compound & space group & case & theory & remark & result \\
\hline
a shorted capacitor of tetragonal (P4mm) BaTiO3 (001) on SrO-ended SrRuO3(001) and under Al(001) & - & 17 cation planes thick, ending in TiO2, cubic perovskite SrRuO3 and fcc Al strained to fit the film, abrupt single-domain model, polarized away from the top interface, reached by spontaneous reversal from the opposite polarity & PBEsol on r2SCAN+rVV10 geometries & the same calculation in HSE06 missed its lab check; an electrode reconstructed; carriers spilled into the film in r2SCAN+rVV10, so barriers and fields reflect a pinned band edge, not the interface & electron barrier (interface that the polarization points away from) -0.32 eV; electron barrier (interface that the polarization points toward) 0.04 eV; hole barrier (interface that the polarization points away from) 2.15 eV; hole barrier (interface that the polarization points toward) 1.80 eV \\
NbN & Fm-3m & under a constant hydrostatic pressure of 8 GPa, in tension along [111], other stresses relaxed, stress and strain counted from the hydrostatic state & r2SCAN & in r2SCAN the structure is unstable, or nearly so, even before it's strained & true tensile stress (at 55% tensile strain) 111.5 GPa; true tensile stress (at 57.5% tensile strain) 110.7 GPa; true tensile stress (at 60% tensile strain) 109.0 GPa \\
reaction IrCp(CO)2* → Ir(cyclo[CCHCHCHCH])(CO)2* + H* on Ir(211) precovered with 7.7 CO per nm² & - & lateral cell area: 1.82 nm² & rev-vdW-DF2 & - & C-H distance in the transition state (breaking bond) 1.61 Å; magnitude of the transition state's imaginary frequency (rigid slab) 681 cm-1; net Bader charge on the adsorbate in the transition state -0.05 e; zero-point correction to the forward barrier -0.13 eV \\
2H-WSe2 (P63/mmc) with Cl on 6.25% of the Se sites (2.0×10²¹ cm⁻³) & - & bulk layered crystal, periodic array of neutral dopants, at the undoped r2SCAN+rVV10 lattice, no spin-orbit coupling & TASK on r2SCAN+rVV10 geometries & not checked against measurements; the sampled k-points may miss some valleys & Fermi level above the conduction band edge (undoped host with as many electrons in jellium) 0.233 eV \\
Al(CH2CHCH2)(N(CH3)2)2 adsorbed on Al-terminated Ni2Al3(10-11) & - & - & rev-vdW-DF2 & - & zero-point energy change on adsorption 0.02 eV; net Bader charge on the adsorbate -2.09 e; work function change on adsorption (one adsorbate per 1.93 nm²) -0.43 eV; highest harmonic wavenumber of the adsorbate 3035 cm-1 \\
one adsorbed Y atom on the bare (10-10) surface of GaN & - & - & r2SCAN+rVV10 & the adatom is metastable, as it's lower once it enters or rearranges the surface & distance to the nearest N atom (at its lowest site) 2.18 Å; height above the clean surface's outermost atom (at its lowest site) 1.67 Å; Bader charge (at its lowest site) 1.54 e; magnitude of its Hirshfeld spin moment (at its lowest site) 0.01 μB \\
amorphous HfO2 with 6.7 F per nm² & - & Cl atom (bonded to Ti, and to Hf of the surface) of intact adsorbed TiCl4, coverage 0.84 per nm² & HSE06 ΔSCF on r2SCAN+rVV10 geometries & its lab check passed, but had no case like this; one small patch, and a learned potential made the glass; the surface is metastable, as it has a lower form; a bond of the surface opens & core-level Cl 2p3/2 binding energy (from the vacuum level of the adsorbate-free surface, calibrated to one measured line) 204.35 eV \\
monoclinic (P21/c) ZrO2 with Al on 3.12% of the cation sites and Cl on 1.56% of the anion sites & - & stress-free, one quasi-random Zr31AlO63Cl cell & r2SCAN+rVV10 & - & effective coordination number of Al 5.0; mean bond length of Al 1.914 Å; effective coordination number of Zr 6.6; mean bond length of Zr 2.140 Å; effective coordination number of O 3.4; mean bond length of O 2.133 Å \\